BeHgZnSe3 (Imm2) by r²SCAN => lowest zone-center optical phonon frequency (negative if imaginary) 27.69 1/cm
VPt2Ni2 (C2/m) by r²SCAN => lowest zone-center optical phonon frequency (negative if imaginary) 129.0 1/cm
K3AlP2 (Ibam), +2.4% biaxial strain in the (001) plane by r²SCAN => lowest zone-center optical phonon frequency (negative if imaginary) 61.14 1/cm
Co2N (Pnnm), +3.6% shear strain between [001] and [100] by PBEsol => lowest zone-center optical phonon frequency (negative if imaginary) 111.5 1/cm
Cu2HgSnSe2Te2 (Fmm2), -1% uniaxial strain along [010] by r²SCAN => lowest zone-center optical phonon frequency (negative if imaginary) 32.45 1/cm
CaCd2Zn2Te5 (R3m), +1.5% uniaxial strain along [0001] by HSE06 => lowest zone-center optical phonon frequency (negative if imaginary) 15.14 1/cm
CsLi2Sb (R-3m) by LDA => lowest zone-center optical phonon frequency (negative if imaginary) 39.41 1/cm
Sr4N2HI (R-3m), on the lattice of Ba4N2HI by PBE0+SOC => lowest zone-center optical phonon frequency (negative if imaginary) 22.18 1/cm
CsKO2Cl (Cm), on the lattice of CsRbO2Cl by SevenNet-0 (machine-learned potential) => lowest zone-center optical phonon frequency (negative if imaginary) 51.38 1/cm
BaAu2Ni (R-3m) by MACE-MPA-0 (machine-learned potential) => lowest zone-center optical phonon frequency (negative if imaginary) 55.45 1/cm
K2CdF6 (Fm-3m), on the lattice of Rb2CdF6 by LDA => lowest zone-center optical phonon frequency (negative if imaginary) 41.78 1/cm
L21 TaNi2Al, +1% biaxial strain in the (001) plane, other dimensions held by PBEsol => lowest zone-center optical phonon frequency (negative if imaginary) 117.0 1/cm